DFT (r2SCAN) gives SrInSn (P6$_3$mc, hexagonal) a formation energy from the elements of -0.52 eV/atom.
rVV10 predicts that NbAlN$_2$ (P3m1, trigonal) has a formation energy from the elements of -0.98 eV/atom.